Simulation summary

DFT-PBEsol predicts that tetragonal ordered CdS0.25Se0.75 (No. 115) has a G_VRH of 15.78 GPa, a VRH-averaged elastic modulus E of 43.17 GPa, a second-order elastic constant C11 of 81.19 GPa, a second-order elastic constant C12 of 34.46 GPa and a second-order elastic constant C13 of 48.53 GPa.
HISS predicts that PdAuCu2 (R3m) has a computed bandgap energy of 0.00 eV.
DFT (r2SCAN) gives γ'-MoC (No. 194) (at the lattice parameters of MoN) an average nearest-neighbor distance of 2.168 Å and an average distance from the C site to its 6 nearest neighbors of 2.174 Å.
r2SCAN+rVV10 predicts that L12 NbRu3 (biaxially strained by -1.6% in the (111) plane) has a D(E) averaged from about 0.2 eV below to about 0.2 eV above EF of 1.010 states/eV per atom, a mean Fermi velocity ⟨vF⟩ of 5.214 10⁵ m/s, an elastic strain energy of 14.71 meV atom⁻¹ and an average in-plane normal stress (+ tensile, − compressive) of -10.48 GPa.